We ran AM05 on BaVO₂H (space group No. 123) and found that its electronic DOS in a window of about ±0.2 eV centered on the Fermi energy is 0.402 states/eV per atom, its spin polarization around the Fermi energy is 50.05 % and its highest spin moment of any atom is 1.641 Bohr magnetons.
When the Sc-Zr-Pd compound Sc₂ZrPd₃ (space group No. 123) is calculated with HSEsol, the electronic DOS in a window of about ±0.2 eV centered on the Fermi energy is 0.669 states/eV per atom.
When PbSbO₂I (space group No. 63) is calculated with GGA-PBEsol, the average ε∞ is 7.267 and the long-wavelength index of refraction (isotropic average) is 2.696.
We ran r²SCAN+rVV10 on Hf₂SnS₃Te₃ (space group No. 156) and found that its lowest optical phonon frequency at Γ (imaginary shown as negative) is 16.85 cm^-1.
We ran r²SCAN on Sn₂Ge₂STe₃ (space group No. 160) ((0001)-plane biaxial strain: +3%) and found that its calculated min. direct gap is 0.623 eV.
We ran vdW-DF-C09 on the Mg-Y-Ag compound Mg₂YAg (space group No. 216) and found that its electronic DOS in a window of about ±0.2 eV centered on the Fermi energy is 0.585 states/eV per atom and its average electron speed at the Fermi level is 4.116 10⁵ m/s.
When zinc molybdenum oxide (ZnMoO₄) (space group No. 13) (-1.5% [001] uniaxial strain) is calculated with MACE-MPA-0 (machine-learned potential), the lowest optical phonon frequency at Γ (imaginary shown as negative) is 77.83 cm^-1.
When Cd2Zn3Se3Te2 (space group R3m) is calculated with MACE-MPA-0+D3(BJ) (machine-learned potential), the lowest optical phonon frequency at Γ (imaginary shown as negative) is 18.56 cm^-1.